Computed values

r2SCAN+rVV10 gives C6H12CuN2O8 (Fdd2) a ratio of bulk modulus to shear modulus of 2.19, a longitudinal wave speed c_L of 4.69 km s⁻¹, a sound velocity v_T (shear mode) of 2.50 km s⁻¹, a mean sound velocity v_m of 2.79 km s⁻¹, a Debye characteristic temperature of 407 K and a minimal lattice thermal conductivity (k_min) of 1.3 W/mK.
r2SCAN gives Sr2PN3 (Cmcm, orthorhombic) a ratio of bulk modulus to shear modulus of 1.79, a longitudinal wave speed c_L of 6.50 km s⁻¹, a sound velocity v_T (shear mode) of 3.68 km s⁻¹, a mean sound velocity v_m of 4.10 km s⁻¹, a Debye characteristic temperature of 493 K and a minimal lattice thermal conductivity (k_min) of 1.3 W/mK.
r2SCAN predicts that HfCoRh4Zn2 (P4/mmm, tetragonal) (remark: metallic, and in good metals electrons carry most of the heat) has a ratio of bulk modulus to shear modulus of 2.57, a longitudinal wave speed c_L of 5.19 km s⁻¹, a sound velocity v_T (shear mode) of 2.63 km s⁻¹, a mean sound velocity v_m of 2.94 km s⁻¹, a Debye characteristic temperature of 363 K and a minimal lattice thermal conductivity (k_min) of 0.99 W/mK.
r2SCAN gives La2Ni4CuGe3 (P-4m2, tetragonal) (remark: metallic, and in good metals electrons carry most of the heat) a ratio of bulk modulus to shear modulus of 3.17, a longitudinal wave speed c_L of 4.68 km s⁻¹, a sound velocity v_T (shear mode) of 2.21 km s⁻¹, a mean sound velocity v_m of 2.48 km s⁻¹, a Debye characteristic temperature of 289 K and a minimal lattice thermal conductivity (k_min) of 0.77 W/mK.
r2SCAN gives Sr2In (Pnma, orthorhombic) (remark: metallic, and in good metals electrons carry most of the heat) a ratio of bulk modulus to shear modulus of 1.92, a longitudinal wave speed c_L of 3.04 km s⁻¹, a sound velocity v_T (shear mode) of 1.68 km s⁻¹, a mean sound velocity v_m of 1.88 km s⁻¹, a Debye characteristic temperature of 164 K and a minimal lattice thermal conductivity (k_min) of 0.31 W/mK.
r2SCAN gives BaNiCuGa (R3m, rhombohedral) (remark: metallic, and in good metals electrons carry most of the heat) a ratio of bulk modulus to shear modulus of 2.75, a longitudinal wave speed c_L of 3.81 km s⁻¹, a sound velocity v_T (shear mode) of 1.89 km s⁻¹, a mean sound velocity v_m of 2.12 km s⁻¹, a Debye characteristic temperature of 227 K and a minimal lattice thermal conductivity (k_min) of 0.54 W/mK.
r2SCAN gives α-B a ratio of bulk modulus to shear modulus of 1.02, a longitudinal wave speed c_L of 14.1 km s⁻¹, a sound velocity v_T (shear mode) of 9.20 km s⁻¹, a mean sound velocity v_m of 10.1 km s⁻¹, a Debye characteristic temperature of 1553 K and a minimal lattice thermal conductivity (k_min) of 4.8 W/mK. In the lab, B (phase not stated) shows a longitudinal speed of sound of 14.2 km/s (ceramic, ultrasonic velocity), a transverse speed of sound of 9 km/s and a Debye temperature of 1220 K (calorimetric, fit at T near theta/2).
r2SCAN+rVV10 predicts that Ba2AlTe4 (P21/m) (remark: metallic, and in good metals electrons carry most of the heat) has a ratio of bulk modulus to shear modulus of 1.90, a longitudinal wave speed c_L of 3.09 km s⁻¹, a sound velocity v_T (shear mode) of 1.72 km s⁻¹, a mean sound velocity v_m of 1.91 km s⁻¹, a Debye characteristic temperature of 172 K and a minimal lattice thermal conductivity (k_min) of 0.33 W/mK.
r2SCAN gives Sc3N2 (R-3m, rhombohedral) (remark: metallic, and in good metals electrons carry most of the heat) a ratio of bulk modulus to shear modulus of 2.09, a longitudinal wave speed c_L of 7.28 km s⁻¹, a sound velocity v_T (shear mode) of 3.93 km s⁻¹, a mean sound velocity v_m of 4.39 km s⁻¹, a Debye characteristic temperature of 539 K and a minimal lattice thermal conductivity (k_min) of 1.4 W/mK.
r2SCAN+rVV10 predicts that NaInBr4 (P212121) has a ratio of bulk modulus to shear modulus of 2.15, a longitudinal wave speed c_L of 2.38 km s⁻¹, a sound velocity v_T (shear mode) of 1.28 km s⁻¹, a mean sound velocity v_m of 1.43 km s⁻¹, a Debye characteristic temperature of 135 K and a minimal lattice thermal conductivity (k_min) of 0.28 W/mK.
r2SCAN gives Y2PdAg3 (Pmm2) (remark: metallic, and in good metals electrons carry most of the heat) a ratio of bulk modulus to shear modulus of 8.00, a longitudinal wave speed c_L of 3.37 km s⁻¹, a sound velocity v_T (shear mode) of 1.10 km s⁻¹, a mean sound velocity v_m of 1.25 km s⁻¹, a Debye characteristic temperature of 134 K and a minimal lattice thermal conductivity (k_min) of 0.40 W/mK.
r2SCAN gives Y3Zn2In (P4/mmm) (remark: metallic, and in good metals electrons carry most of the heat) a ratio of bulk modulus to shear modulus of 1.78, a longitudinal wave speed c_L of 4.36 km s⁻¹, a sound velocity v_T (shear mode) of 2.47 km s⁻¹, a mean sound velocity v_m of 2.75 km s⁻¹, a Debye characteristic temperature of 284 K and a minimal lattice thermal conductivity (k_min) of 0.62 W/mK.
r2SCAN gives Mg10Si3O14(OH)4 (Pnnm) a ratio of bulk modulus to shear modulus of 1.53, a longitudinal wave speed c_L of 9.27 km s⁻¹, a sound velocity v_T (shear mode) of 5.48 km s⁻¹, a mean sound velocity v_m of 6.07 km s⁻¹, a Debye characteristic temperature of 873 K and a minimal lattice thermal conductivity (k_min) of 2.6 W/mK. Experimentally, it has a longitudinal speed of sound of 9.23 km/s (superhydrous B, Hill average of single-crystal elastic constants) and a transverse speed of sound of 5.4 km/s (superhydrous B, Hill average of single-crystal elastic constants).
r2SCAN predicts that AuGaAl (F-43m, cubic) (remark: metallic, and in good metals electrons carry most of the heat) has a ratio of bulk modulus to shear modulus of 3.57, a longitudinal wave speed c_L of 4.13 km s⁻¹, a sound velocity v_T (shear mode) of 1.86 km s⁻¹, a mean sound velocity v_m of 2.10 km s⁻¹, a Debye characteristic temperature of 238 K and a minimal lattice thermal conductivity (k_min) of 0.63 W/mK.
r2SCAN predicts that Y2RuGe2 (C2/m, monoclinic) (remark: metallic, and in good metals electrons carry most of the heat) has a ratio of bulk modulus to shear modulus of 1.77, a longitudinal wave speed c_L of 5.16 km s⁻¹, a sound velocity v_T (shear mode) of 2.93 km s⁻¹, a mean sound velocity v_m of 3.25 km s⁻¹, a Debye characteristic temperature of 353 K and a minimal lattice thermal conductivity (k_min) of 0.81 W/mK.
r2SCAN gives Sr2ZnAl2 (C2/m, monoclinic) (remark: metallic, and in good metals electrons carry most of the heat) a ratio of bulk modulus to shear modulus of 1.59, a longitudinal wave speed c_L of 4.34 km s⁻¹, a sound velocity v_T (shear mode) of 2.54 km s⁻¹, a mean sound velocity v_m of 2.81 km s⁻¹, a Debye characteristic temperature of 277 K and a minimal lattice thermal conductivity (k_min) of 0.57 W/mK.
r2SCAN gives Ba3In2TeO9 (P-3m1, trigonal) a ratio of bulk modulus to shear modulus of 1.78, a longitudinal wave speed c_L of 5.77 km s⁻¹, a sound velocity v_T (shear mode) of 3.27 km s⁻¹, a mean sound velocity v_m of 3.64 km s⁻¹, a Debye characteristic temperature of 444 K and a minimal lattice thermal conductivity (k_min) of 1.2 W/mK.
r2SCAN predicts that Sr2RhIr3Ga4 (P-4m2, tetragonal) (remark: metallic, and in good metals electrons carry most of the heat) has a ratio of bulk modulus to shear modulus of 3.00, a longitudinal wave speed c_L of 4.18 km s⁻¹, a sound velocity v_T (shear mode) of 2.01 km s⁻¹, a mean sound velocity v_m of 2.26 km s⁻¹, a Debye characteristic temperature of 252 K and a minimal lattice thermal conductivity (k_min) of 0.64 W/mK.
r2SCAN+rVV10 gives Ge2S3 (Pnma, orthorhombic) a ratio of bulk modulus to shear modulus of 1.61, a longitudinal wave speed c_L of 3.74 km s⁻¹, a sound velocity v_T (shear mode) of 2.18 km s⁻¹, a mean sound velocity v_m of 2.42 km s⁻¹, a Debye characteristic temperature of 262 K and a minimal lattice thermal conductivity (k_min) of 0.60 W/mK.
r2SCAN predicts that V4As3 (C2/m, monoclinic) (remark: metallic, and in good metals electrons carry most of the heat) has a ratio of bulk modulus to shear modulus of 1.33, a longitudinal wave speed c_L of 5.73 km s⁻¹, a sound velocity v_T (shear mode) of 3.51 km s⁻¹, a mean sound velocity v_m of 3.87 km s⁻¹, a Debye characteristic temperature of 462 K and a minimal lattice thermal conductivity (k_min) of 1.1 W/mK.
r2SCAN+rVV10 predicts that C4H12Cl4N2Pt (Cmce, orthorhombic) has a ratio of bulk modulus to shear modulus of 3.12, a longitudinal wave speed c_L of 3.15 km s⁻¹, a sound velocity v_T (shear mode) of 1.49 km s⁻¹, a mean sound velocity v_m of 1.68 km s⁻¹, a Debye characteristic temperature of 223 K and a minimal lattice thermal conductivity (k_min) of 0.68 W/mK.
r2SCAN predicts that Y3PtGa5 (P-62m, hexagonal) (remark: metallic, and in good metals electrons carry most of the heat) has a ratio of bulk modulus to shear modulus of 1.45, a longitudinal wave speed c_L of 4.93 km s⁻¹, a sound velocity v_T (shear mode) of 2.96 km s⁻¹, a mean sound velocity v_m of 3.27 km s⁻¹, a Debye characteristic temperature of 361 K and a minimal lattice thermal conductivity (k_min) of 0.83 W/mK.
r2SCAN predicts that CaLaRh2As2 (Imm2, orthorhombic) (remark: metallic, and in good metals electrons carry most of the heat) has a ratio of bulk modulus to shear modulus of 3.26, a longitudinal wave speed c_L of 4.59 km s⁻¹, a sound velocity v_T (shear mode) of 2.14 km s⁻¹, a mean sound velocity v_m of 2.41 km s⁻¹, a Debye characteristic temperature of 258 K and a minimal lattice thermal conductivity (k_min) of 0.64 W/mK.
r2SCAN predicts that ordered FeAs0.5P1.5 (Pm, monoclinic) has a ratio of bulk modulus to shear modulus of 1.13, a longitudinal wave speed c_L of 8.10 km s⁻¹, a sound velocity v_T (shear mode) of 5.16 km s⁻¹, a mean sound velocity v_m of 5.67 km s⁻¹, a Debye characteristic temperature of 715 K and a minimal lattice thermal conductivity (k_min) of 1.8 W/mK.